Calculations on Mg4TiN4 (P-1, no. 2) with r²SCAN yield a crystal density of 3.13 g/cm3, a ΔE vs. competing phases of 34 meV atom⁻¹ and an atomisation energy per atom of 4.58 eV/atom.

Calculations on Ba3V2O7 (I4/mmm, no. 139) with HSE yield a calculated min. direct gap of 1.76 eV.

With r²SCAN, we obtain for Ta3MoN2 (P4mm, no. 99) a ΔH_f of -0.89 eV/atom.

Calculations on In17Al18SnP36 (Pm, no. 6) with r2SCANh yield a mean atomic volume of 22.9 A^3/atom.

Calculations on a dilute Hf dopant in Pd2B (Pnnm, no. 58) with r²SCAN yield a solution energy of Hf on the Pd site of -0.29 eV, an E_sol(Hf_Pd) at the solubility limit of 2.52 eV, a misfit volume of substitutional hafnium on the palladium sublattice of 6.6 Å3 and a Hf–vacancy binding energy for Hf on the Pd site of 0.89 eV.

Calculations on Zn2Co3O8 (P63mc) with r²SCAN yield a mean atomic volume of 9.8 A^3/atom.

Calculations on the ThZn12(100) surface (I4/mmm, no. 139) with r²SCAN yield a surface formation energy of 1.14 J/m2.

With a fit to the RPA's screening (on r2SCAN's bands), we obtain for Bi2Sn2Te5 (P-3m1) a reciprocal screening length of 1.15 Å⁻¹.

With r²SCAN, we obtain for Ta2Be3 (Cmcm, no. 63) a crystal density of 10.70 g/cm3, a ΔE vs. competing phases of 28 meV atom⁻¹, an atomisation energy per atom of 5.67 eV/atom and a DOS at the Fermi level of 0.37 per eV per atom.

With r²SCAN, we obtain for the (113) surface of Mg7HgCd24Te32 (Fmm2) a surface formation energy of 0.40 J/m2.

With r2SCAN+rVV10, we obtain for the HfAl2Ge(110) surface (I4/mmm, no. 139) a surface formation energy of 1.51 J/m2.

Calculations on Ba16O15S (Im-3m) with r2SCAN0 yield a mean atomic volume of 21.8 A^3/atom.